DFT results

Task: estimate the HSE06 on r2SCAN+rVV10 geometries result for a (111) superlattice of perovskite SrTiO3 and SrZrO3 (3 and 1 cation planes in turn, stress-free) (remark: not checked against measurements).
Answer: excess energy over a mechanical mixture of 0.75 perovskite SrTiO3 and 0.25 perovskite SrZrO3 63.5 meV per formula unit

Task: estimate the r2SCAN+rVV10 result for the etch step (*N)3SiF + HCl(g) → (*N)2SiClF + *NH (HCl breaking the Si-N back bond) on amorphous Si3N4 with 4.3 F and 4.3 NH per nm² (at the Si that starts bonded to F at 1.58, N at 1.73, N at 1.77 and N at 1.80 Å, whose 1.77 Å bond breaks, 1.16 nm² cell) (remark: one patch of a glass that a learned potential made; one site of one small amorphous model; the saddle covers only a later part of the step; the surface is metastable, as it has a lower form).
Answer: Si-Cl distance at the transition state (a bond that the reaction forms) 2.59 Å, N-H distance at the transition state (a bond that the reaction forms) 1.05 Å, scissile Cl–H bond length in the transition structure 2.08 Å and scissile Si–N bond length in the transition structure 1.91 Å

Task: estimate the ωB97M-V/SMD//B3LYP-D4 result for the second intermediate in the aqueous cleavage of the Si-Si bond of Si(OH)-Si at a corner of a ten-atom cage cut from silicon and capped with H, as on a (111) face (a cluster model of silicon) by HF (3 further explicit waters, etchant at 1 mol/L, associative path; at this point: with the bond broken and a new group on the center).
Answer: central Si atomic charge (IAO) 1.14 e, IAO charge on the leaving Si -0.26 e and bond order (Wiberg) of the new Si–F linkage 0.61

Task: estimate the transition-state theory on HSE06-D3(BJ)//r2SCAN+rVV10 result for the reaction SiH2* → SiH* + H* (decomposition of an adsorbed fragment; the group's H moves to a surface Ge atom that is two bonds from its site) bridging the two atoms of one dimer (Ge and Ge) on (001)-(2×1) surface of Ge, clean away from the reaction site (periodic surface cell, 2.56 nm²) (remark: r2SCAN+rVV10 missed its lab check on barriers).
Answer: log10(k/s⁻¹) at 300 °C 0.6, log10(k/s⁻¹) at 400 °C 2.4 and log10(k/s⁻¹) at 500 °C 3.8

Task: estimate the transition-state theory on optB88-vdW//r2SCAN+rVV10 (no better than guessing on published processes) result for the initial uptake of trimethylgallium after the inhibitor aniline (100 Pa; a layer with a one-molecule gap in each cell wherever it stays) on bare Mo(110) versus amorphous SiO2 with 4.1 OH per nm² (precursor at 10 Pa) (remark: r2SCAN+rVV10 missed its lab check on sticking probabilities; first steps on ideal surfaces, not a film's selectivity; one patch of a glass that a learned potential made; the slab has a lower form; this approach missed its lab check on selectivity; uptake on Mo(110) may be too high).
Answer: log10 of the Mo(110)/SiO2 uptake rate ratio at 150 °C 0.1 and log10 of the Mo(110)/SiO2 uptake rate ratio at 250 °C 0.7

Task: estimate the scalar-relativistic CCSD(T) result for a neutral Cl atom interacting with a neutral Au atom in vacuum (lowest state found, impact parameter b = 0, vs. E_cm) (remark: not checked against measurements).
Answer: apsis of the collision at 1 eV 1.744 Å, apsis of the collision at 3 eV 1.674 Å, apsis of the collision at 10 eV 1.526 Å, apsis of the collision at 30 eV 1.326 Å, apsis of the collision at 100 eV 1.070 Å and apsis of the collision at 300 eV 0.843 Å

Q: What does r2SCAN give for Zn solute at the CSL-matched Cu(111)‖Ru(0001) interface (substituting on the most compressed Cu site, one solute atom per 0.72 nm², matched at 13:12 surface cells, rotated by 16.1°, Ru strained by -2.7% and -2.7%) (remark: not checked against measurements; an idealized interface, with no sites tried inside the Ru)?
A: The E_seg vs. substitutional solute in bulk Cu (E_seg < 0: segregation favored) is 0.01 eV.

Q: What does RPBE//rev-vdW-DF2 give for an adlayer of Al(CH3) on Mo(321) (1.11 nm² cell) (remark: not checked against measurements)?
A: The mean reaction energy per adsorbate for forming the adlayer from Al(s), CH4(g) and H2(g), at 0.9 nm⁻² is -0.65 eV, the mean reaction energy per adsorbate for forming the adlayer from Al(s), CH4(g) and H2(g), at 3.6 nm⁻² is -0.65 eV, the mean reaction energy per adsorbate for forming the adlayer from Al(s), CH4(g) and H2(g), at 4.5 nm⁻² is -0.61 eV, the mean reaction energy per adsorbate for forming the adlayer from Al(s), CH4(g) and H2(g), at 5.4 nm⁻² is -0.58 eV, the mean reaction energy per adsorbate for forming the adlayer from Al(s), CH4(g) and H2(g), at 8.1 nm⁻² is -0.41 eV and the mean reaction energy per adsorbate for forming the adlayer from Al(s), CH4(g) and H2(g), at 9.0 nm⁻² is -0.26 eV.

Task: estimate the LC-ωPBE-D3(BJ)/SMD//B3LYP-D4 with no outer waters result for the aqueous conversion of [Sc(OH)3(H2O)3] (distorted octahedral, singlet) to [Sc(OH)3(H2O)2] (trigonal bipyramidal, singlet) (balanced by liquid water) (remark: not checked against measurements).
Answer: ΔG⦵ at 25 °C 8.0 kJ mol⁻¹

Q: What does LAK on r2SCAN geometries give for an O atom (bonded to 3 In and 1 Zn at 1.93 to 2.32 Å) in non-crystalline In–Ga–Zn oxide with [In]:[Ga]:[Zn] = 10:1:1 (quenched sample no. 1, free of defects) (remark: such values missed their lab check; a learned potential made the glass)?
A: The ¹⁷O C_Q is -2.54 MHz.

Q: What does r2SCAN give for Ti_Al at the Σ3 (112)[1-10] STGB in CsCl-type NiAl (1 solute atom per 0.80 nm²) (remark: not checked against measurements)?
A: The E_seg at the most stable segregation site, relative to a substitutional site in bulk NiAl (negative if bound) is -0.06 eV.

Q: What does r2SCAN+rVV10 give for the band of the antisymmetric deformation of CH3 bonded to N (the higher in wavenumber of 2 such; 3 modes per cell) at the reacting site after the step O-H* + Hf(NEtMe)4 → O-Hf(NEtMe)3* + HNEtMe on Si(100)-(2×1):H,OH (one of each per dimer, OH at the same end of every dimer in a row) (supercell cross-section 1.2 nm²) (remark: not checked against measurements; this method's intensities are noisy on Si and Ge, and weak ones by twofold or more; the product may have lower forms)?
A: The integrated IR absorption intensity per cell, polarised along the surface normal is 5.8 km/mol.

Task: estimate the ωB97M-V/C-PCM//B3LYP-D4 with no outer waters result for [Ru(H2O)6]3+ + C2H7NO = [Ru(C2H7NO)(H2O)4]3+ + 2 H2O (aqueous) (ligand, in any protonation state: ethanolamine) (remark: the same calculation in ωB97M-V/SMD missed its lab check).
Answer: base-10 logarithm of the binding constant K at 25 °C 18.8

Task: estimate the optB86b-vdW result for a bilayer of WSSe (S-W-Se from the bottom) on WSe2 midway between AbA BcB and AbA CaC stacking (stacking sequence read from the bottom up, capital letters denote anions, lattice-matched by strain) (remark: not checked against measurements).
Answer: change in electrostatic potential from the bottom vacuum to the top vacuum 643.4 mV

Q: What does BEEF-vdW + harmonic transition-state theory on rescaled rev-vdW-DF2 geometries and vibrations give for inward diffusion of C at the Ta(110) surface (1.6 C atoms/nm², from its most stable site on the surface to that up to 2.15 Å deep)?
A: The log₁₀ rate constant (s⁻¹) at 200 °C is -1.3, the log₁₀ rate constant (s⁻¹) at 300 °C is 1.2 and the log₁₀ rate constant (s⁻¹) at 400 °C is 3.0.

Q: What does transition-state theory on r2SCAN-D4//PBE0-D3(BJ) give for the gas-phase reaction GeH3(NHMe) → GeH2 + MeNH2 (remark: not checked against measurements)?
A: The common logarithm of the unimolecular rate coefficient in the high-pressure limit (s⁻¹), 200 °C is -10.0, the common logarithm of the unimolecular rate coefficient in the high-pressure limit (s⁻¹), 300 °C is -5.9 and the common logarithm of the unimolecular rate coefficient in the high-pressure limit (s⁻¹), 400 °C is -3.0.